Crystal & Space group & System & Theory & ε_⊥ (normal to the (001) plane) [%] \\
\hline
chalcopyrite silver gallium selenide & - & (001) in-plane biaxial strain of +4.5% & DFT (PBEsol) & -6.943 \\
RuCoAl2 & P4/mmm & -2.4% biaxial strain in the (001) plane & r2SCAN meta-GGA & 2.047 \\
HfZrO4 & P-4m2 & -1.2% biaxial strain in the (001) plane & DFT (PBE) & 0.539 \\
MgLa2O4 & I4/mmm & -0.8% biaxial strain in the (001) plane & r2SCAN meta-GGA & 0.579 \\
tetragonal barium cadmium tin hydride Ba2CdSnH8 & P4mm & (001) in-plane biaxial strain of -1% & PBE+D3(BJ) & 0.989 \\
tetragonal lanthanum niobate & - & (001) in-plane biaxial strain of +0.5% & DFT (PBE) & -0.447 \\
tetragonal intermetallic Fe3Co2Ni & P4/mmm & (001) in-plane biaxial strain of -3% & DFT (PBE) & 6.102 \\
tetragonal rhenium molybdenum oxide ReMoO6 & P4/mmm & (001) in-plane biaxial strain of +2.4% & DFT (PBEsol) & -0.371 \\
tetragonal lead titanium manganese oxide Pb2TiMnO6 & P4/mmm & (001) in-plane biaxial strain of +2% & DFT (PBE) & -1.570 \\
tetragonal Co4Li3O4F3 & I4/mmm & (001) in-plane biaxial strain of -2% & DFT (PBE) & 3.572 \\
SrAgNiAs2 & I-4m2 & +1% biaxial strain in the (001) plane & DFT (PBEsol) & -1.224 \\
tetragonal BiCd2Ba2AsF2 & P4mm & (001) in-plane biaxial strain of +0.5% & DFT (PBE) & -0.581 \\
rhombohedral ordered BiSbS1.5Te1.5 & R3m & (001) in-plane biaxial strain of +1% & PBE+D3(BJ) & -1.132 \\
tetragonal intermetallic Ti3MoRuCo & P4mm & (001) in-plane biaxial strain of +0.5% & DFT (PBE) & -0.341 \\
ZrNi4As2 & P42/mnm & -2% biaxial strain in the (001) plane & DFT (PBEsol) & 2.017 \\
MnCoPt3Ni3 & P-4m2 & -0.75% biaxial strain in the (001) plane & DFT-LDA & 0.833 \\